[SCAN] AlB₃N₄ (space group P-6m2) (remark: doubtful: it includes the strain energy of another functional's geometry): mixing enthalpy with respect to P-6m2 BN and P-6m2 AlN = 623.2 meV atom⁻¹